Simulation summary

| Crystal | Space group | Functional | Result |
|---|---|---|---|
| sodium cadmium plutonium chloride (NaCdPuCl$_{6}$) | P$\bar{3}$1c, trigonal | r2SCAN+U | theoretical lowest direct bandgap 2.05 eV; theoretical band-gap energy (incl. SOC) 1.91 eV |
| RbV$_{2}$IO$_{8}$ | C2/m, monoclinic | r²SCAN | theoretical lowest direct bandgap 2.21 eV; theoretical band-gap energy (incl. SOC) 1.76 eV |
| lanthanum chromium iridium oxide (LaCrIrO$_{6}$) | P$\bar{3}$1c, trigonal | HSE | theoretical lowest direct bandgap 1.51 eV |
| palladium chromium oxide (Pd$_{2}$CrO$_{6}$) | P$\bar{1}$, triclinic | HSE | theoretical lowest direct bandgap 2.19 eV |
| Li2IrCl6 | R-3 | HSE | theoretical lowest direct bandgap 1.25 eV |
| silver manganese bromide (Ag$_{2}$Mn$_{3}$Br$_{8}$) | R$\bar{3}$m, rhombohedral | HSE | theoretical lowest direct bandgap 3.68 eV |
| Cs$_{2}$PdBr$_{2}$Cl$_{2}$ | Cmmm, orthorhombic | r2SCAN+rVV10 | theoretical lowest direct bandgap 1.71 eV |
| gold oxide (AuO) | C2/c, monoclinic | HSE | theoretical lowest direct bandgap 0.62 eV; theoretical band-gap energy (incl. SOC) 0.09 eV; theoretical E$_{g}$^dir (with SOC) 0.54 eV |